DFT results

A neutral zirconium-site vacancy (site 1 of 2) in orthorhombic Zr4TiZn (Cmmm, orthorhombic) (36-atom host supercell, chemical potentials taken from the elemental phases) was studied in vdW-DF3-opt1 (remark: doubtful: it includes the strain energy of another functional's geometry), where its ΔEf equals 2.39 eV.

The (110) surface of CuGaGe (F-43m) (6.1 Å film) was studied in PBEsol, where its surface formation energy equals 0.97 J m-2.

Sc2In3GaN6 (C2/m) was studied in WC, where its effective mass of electrons equals 0.21 m0.

Within HSE06, a neutral O interstitial in CuI3 (P-1) (32-atom cell) is found to have a mean density of states in a window of roughly ±0.4 eV centred on EF of 0.382 states/eV per atom.

Within HISS+SOC, orthorhombic ZrGeSeTe3 (Cmc2_1, orthorhombic) is found to have a calculated electronic band gap of 1.15 eV.

Within r2SCAN+SOC, Zr4O (R-3) is found to have a mean density of states in a window of roughly ±0.4 eV centred on EF of 0.612 states/eV per atom.

a (10-10)-oriented hexagonal TbPt2In surface (P6_3/mmc, hexagonal) (3.9 Å slab) was studied in PBEsol, where its electron work function equals 3.73 eV.

Within HSE06+D3, monoclinic SbSeS (Cm, monoclinic) is found to have an atomic volume of 26.0 Å³/atom.

Within HSE06, a (100)-oriented monoclinic Y2Sc5N7 surface (C2/m, monoclinic) (10.2 Å slab) is found to have a calculated electronic band gap of 1.46 eV.

Within PET-OMat-S (machine-learned potential), monoclinic Sc4AsTe4 (C2/m, monoclinic) is found to have an atomic volume of 26.6 Å³/atom.

Within MS0, VWMoGe6 (Fmm2) (remark: doubtful: it includes the strain energy of another functional's geometry) is found to have an E_f of -0.16 eV atom⁻¹.

Within PBEsol, a copper atom occupying a titanium lattice site in cubic Laves phase TiCo2 (site fraction 1/8) is found to have a ΔE_sub of 1.36 eV.